Computed values

Calculations on the gas-phase reaction FeCp2 + NH3 → FeCp(NH2) + CpH with transition-state theory on ωB97M(2)//PBE0-D3(BJ) (remark: not checked against measurements; the saddle lies below the separated products; far from the other functionals; the products need a change of spin; the barrier from the reactants' complex may be much higher) yield a log10 of the rate per molecule in s⁻¹ at a co-reactant partial pressure of 100 Pa and 200 °C of -34.1, a log10 of the rate per molecule in s⁻¹ at a co-reactant partial pressure of 100 Pa and 300 °C of -27.4 and a log10 of the rate per molecule in s⁻¹ at a co-reactant partial pressure of 100 Pa and 400 °C of -22.7. With binary-encounter-Bethe (BEB) theory on Hartree-Fock orbitals with an ωB97M-V threshold, we obtain for gaseous ClNO (name: nitrosyl chloride) (remark: this method missed its lab check) a peak electron-impact total ionization cross section (TICS) of 5.88 Å². Calculations on the etch step *WOF + *F → WOF2(g) (the W is an adatom, and takes F from the terrace) on W(110) at a terrace loading of 0.9 F/nm² (lateral cell area of 1.13 nm²) with transition-state theory on RPBE//r²SCAN+rVV10 (remark: not checked against measurements; a higher saddle may lie on the way; the products lie above the transition state) yield a log10 of the rate constant for crossing the barrier (in s⁻¹) at 25 °C of 6.5, a log10 of the rate constant for crossing the barrier (in s⁻¹) at 250 °C of 9.2 and a log10 of the rate constant for crossing the barrier (in s⁻¹) at 600 °C of 10.6. With r²SCAN+rVV10, we obtain for the reaction N-H* + AlH3(NEtMe2) → N-AlH2(NEtMe2)* + H2 (first ligand exchange) on β-phase Si3N4(0001) at coverages of 6.0 NH2 nm⁻² and 6.0 NH nm⁻² (periodic cell with a 1.50 nm² cross section) a d_Al–N (newly formed bond, final state) of 1.82 Å.